Calculated properties

Within r2SCAN+rVV10, a free-standing (100) film of 6 cation layers cut from polar orthorhombic (Pca21) Hf0.5Zr0.5O2 (polar axis c, Hf and Zr in alternate planes, with 1 H2O taken up on each face per 26 Å² cell) (remark: not checked against measurements) is found to have a mean cation–O bond length for 2-coordinate O on the negatively polarized surface of 2.00 angstrom, a mean Bader charge on O atoms coordinated to 2 cations on the negatively poled surface of -1.24 e, a mean cation–O bond length for 3-coordinate O on the negatively polarized surface of 2.14 angstrom, a mean Bader charge on O atoms coordinated to 3 cations on the negatively poled surface of -1.35 e, an average cation–OH bond length for 2-fold coordinated OH on the negative polar surface of 2.16 angstrom and an average Bader charge q_B of OH bridging 2 cations on the negatively polarised face of -0.68 e.